DFT results

Crystal	Symmetry	System	Functional	Remark	Result
zinc-blende GaSb	-	substitutional silicon impurity at the gallium site (Si_{Ga}), defects of charge +1 at 1 × 10²⁰ cm⁻³, no scattering by free electrons or holes	PBEsol (partly with r2SCAN force constants) + T-matrix and Boltzmann transport	the same calculation in r2SCAN missed its lab check on dopants that give free carriers; the defect's scattering is probably a little low; the host's gap nearly or wholly closes in this functional	mean phonon-defect scattering rate at 0.5 THz (force-constant perturbation only) 0.0044 ns⁻¹; mean phonon-defect scattering rate at 1 THz (force-constant perturbation only) 0.15 ns⁻¹; mean phonon-defect scattering rate at 1.5 THz (force-constant perturbation only) 8.4 ns⁻¹; mean phonon-defect scattering rate at 2 THz (force-constant perturbation only) 12 ns⁻¹; mean phonon-defect scattering rate at 3 THz (force-constant perturbation only) 0.99 ns⁻¹
wurtzite GaN	P6_3mc, #186	vacancy–magnesium complex (V_{N}–Mg_{Ga}), charge +2, atom: Mg with 3 N at 1.96 to 1.97 Å, part of the defect	DFT (r2SCAN)	-	net Bader charge on Mg in the ground state 1.59 e
Ba-substituted perovskite SrZrO3 (6 Ba on Sr sites per 8 formula units)	-	single SQS, zero stress, space group P21/m, pseudocubic axes a ≤ b ≤ c	DFT (LDA)	not checked against measurements	lattice constant a 4.111 Å; b lattice parameter 4.115 Å; cell length c 4.150 Å; formula unit volume Vfu 70.19 Å³; mean octahedron–anion–octahedron bond angle 165.6 °; maximum deviation of the cell angles from 90° 0.2 °
a-In–Ga–Zn–O with cation ratio In:Ga:Zn = 2:1:3	-	H atom (neighbours Zn at 1.59 Å (which has 3 O), Zn at 1.84 Å (4 O); nearest O at 2.75 and 2.89 Å) at an O vacancy holding one H (charge +1; as H on metal; the missing O was bonded to 1 In and 2 Zn; nearest metals Zn at 2.0 Å, Zn at 2.2 Å, In at 2.5 Å, Zn at 3.0 Å and In at 3.1 Å)	HSE06 on r2SCAN geometries	such values missed their lab check, which had only other elements; a learned potential made the glass	²H quadrupole coupling C_Q (eQV_zz/h) 0.061 MHz; EFG asymmetry parameter η 0.42
bare Ru(0001) surface	-	bis(cyclopentadienyl)ruthenium adsorbed on a full inhibitor layer of ethanol (bound by EtOH → C2H5O* + ½ H2; 5.7 per nm²), less one molecule per cell,, 1.57 nm² supercell	optB88-vdW//r2SCAN+rVV10	not checked against measurements	adsorption energy for molecular (undissociated) adsorption, negative if favourable -0.76 eV
an isolated pair of neutral He and Pd atoms	-	lowest electronic state found, relative to the separate atoms	scalar-relativistic CCSD(T)	not checked against measurements	pair interaction energy at an interatomic distance of 1.3 Å 2.781 eV; pair interaction energy at an interatomic distance of 1.4 Å 1.548 eV; pair interaction energy at an interatomic distance of 1.5 Å 0.844 eV; pair interaction energy at an interatomic distance of 1.6 Å 0.454 eV; pair interaction energy at an interatomic distance of 1.8 Å 0.135 eV; pair interaction energy at an interatomic distance of 2 Å 0.052 eV
the aqueous equilibrium [Al(C4H4O6)(H2O)4]⁺ ⇌ [Al(C4H3O6)(H2O)3] + H2O + H⁺	-	ligand, in any protonation state: L-tartrate	PBE0-D3(BJ)/SMD//B3LYP-D4 with no outer waters and a literature proton hydration energy	the same calculation in ωB97M-V/SMD missed its lab check; the method's mean absolute error on like measurements is 4.1 log units	acidity constant pK_a at 25 °C 1.7
bilayer of α-In2Se3 (fourfold side up) on α-In2Se3 (fourfold side down) midway between AbBcA BaCcB and AbBcA CbAaC stacking	-	under +4% biaxial strain, stacking listed bottom to top, anions in uppercase	HSE06-D3(BJ) on r2SCAN+rVV10 geometries	not checked against measurements; sensitive to the layer spacing, which this method didn't relax	stacking energy with respect to AbBcA BaCcB 43.55 meV per unit cell